DFT results

RbScO2 (R-3m) by hybrid DFT (HSE06) → calculated minimum direct energy gap 5.32 eV
LiRhPb2 (No. 63) by DFT (r2SCAN) → net magnetization 0.00 Bohr magnetons per atom
K2NiF4-type Ca2SiO4 (I4/mmm) by DFT (r2SCAN) → elastic shear modulus 112 GPa, Young's modulus (Y) 276 GPa; vs measured: Ca2SiO4 (phase not stated): Young's modulus = 140 GPa
Mn6AlGe (No. 65) by DFT (r2SCAN) → heat of formation -0.17 eV per atom
Ag2SnTe3 (No. 9), (11-1) facet by r2SCAN+rVV10 (remark: perhaps lowered by a distortion) → surface energy σ 0.40 J/m²
Sr2ZnWO6 (P21/c) by an optimally tuned hybrid (PBE-based) → short-range HFX fraction αSR (tuned) 23.9 %, spread of the WF selected for tuning 1.24 Å²
SbTe2 (No. 164) by r2SCAN+rVV10 → mean atomic volume 31.8 Å^3/atom
Ta4CN3 (Pm-3m) by DFT (r2SCAN) → heat of formation -0.91 eV per atom
HgCd3Zn8Te12 (No. 1) by HSEsol → heat of formation -0.54 eV per atom
Cd2InSb5 (No. 12), (20-1) facet by RPBE (remark: perhaps lowered by a distortion) → surface energy σ 0.14 J/m²
CuAgAu2 (No. 123), (103) facet by DFT (r2SCAN) → electron work function 4.74 eV
zinc-blende AlP, Si on the P site by r2SCAN, against HSE06's band edges → depth ΔE of the deepest defect level from the closer of Ec and Ev 0.94 eV, acceptor level position above Ev 0.94 eV, classical capture barrier height in the configuration coordinate diagram 0.69 eV, acceptor-related photoluminescence band maximum ħω_max 0.99 eV